| Formula | Symmetry | Case | Theory | Result |
|---|---|---|---|---|
| rhombohedral Sb3Te2 (0001) surface | R-3m | - | r2SCAN+rVV10 | surface energy σ 0.27 J/m^2 |
| monoclinic TaNbO5 | Cc | - | HSE06 | theoretical minimum direct band gap 4.49 eV |
| orthorhombic Cs2BaIr (021) surface | Cmcm | - | r2SCAN+rVV10 | work function Φ 1.96 eV |
| FeAl3N4 | P63mc | - | PBEsol | maximum on-site magnetic moment 3.36 μ_B; magnetisation μ_0M 0.00 T; E(lowest non-FM order) − E(FM) -73 meV per magnetic atom |
| Li2Ca2Cu3Zn12 | R-3m | (10-11) surface | r2SCAN | work function Φ 3.71 eV |
| tetragonal Ag2ZnGeTe4 | I-4 | temperature: 900, bands: hse06, carriers: holes, doping: 19 | strained cells' stresses (r2SCAN) | longitudinal modulus used as AMSET input 68 GPa |
| orthorhombic Ba2CuF6 | Cmce | - | r2SCAN+U+rVV10, with HSE06's ε∞ | top of the phonon spectrum at Γ with the LO–TO correction applied 561 cm^-1; total width Δω of the hyperbolic spectral ranges 301 cm^-1 |
| trigonal Sr2SnAsF3 | P3m1 | - | HSE06 with spin-orbit coupling | linear-in-k spin-splitting parameter of the conduction band edge from HSE06 0.10 eV Å; overall single-axis fraction of the CBM spin texture (HSE06) 50 %; difference between the minimum direct gap and the fundamental gap (HSE06+SOC) 0.00 eV; valence-band-edge valley splitting calculated with HSE06 0.000 meV; relative weight of the Rashba component in the HSE06 conduction-band-edge spin texture 100 %; Rashba contribution to the spin texture at the valence band edge (HSE06) 0.00 % |